Simulation summary

formula, symmetry, case, functional, result
PtAl4, R-3m, -, r2SCAN meta-GGA, average DOS within approximately ±0.2 eV of the Fermi level 0.359 states/eV per atom
TiAgZnSn, P4mm, -, HSE06 hybrid DFT, average DOS within approximately ±0.2 eV of the Fermi level 0.418 states/eV per atom; mean carrier speed at the Fermi energy 4.477 10⁵ m/s
Pb5C4Ge, I-4m2, -, OFR2, average DOS within approximately ±0.2 eV of the Fermi level 0.136 states/eV per atom
ScCo3B, Pm-3m, -, rSCAN, average DOS within approximately ±0.2 eV of the Fermi level 0.419 states/eV per atom; spin polarisation in the vicinity of the Fermi level -55.72 %; maximum atom-resolved spin moment 0.559 μB
Ta2AgCu5, P4/mmm, -, r2SCAN+rVV10+SOC, average DOS within approximately ±0.2 eV of the Fermi level 0.361 states/eV per atom
La2N, P4/mmm, -, DFT (PBEsol), average DOS within approximately ±0.2 eV of the Fermi level 0.771 states/eV per atom; mean carrier speed at the Fermi energy 4.651 10⁵ m/s; G_Hill 44.50 GPa; polycrystalline Young's modulus (Hill) 112.5 GPa; elastic stiffness constant C11 139.4 GPa; elastic stiffness constant C12 52.50 GPa
Y2ZnGa3Al4, P-4m2, -, r2SCAN meta-GGA, average DOS within approximately ±0.2 eV of the Fermi level 0.394 states/eV per atom
ScRhPt2, P4/mmm, on the lattice of ScRhAu2, DFT (PBEsol), "average DOS within approximately ±0.2 eV of the Fermi level 0.925 states/eV per atom; mean carrier speed at the Fermi energy 3.928 10⁵ m/s; free-carrier plasma energy averaged over all directions 5.524 eV; in-plane Drude plasma frequency 5.563 eV; ħω_p,c 5.446 eV; product of resistivity and electron mean free path, averaged over directions 7.919 10⁻¹⁶ Ω m²"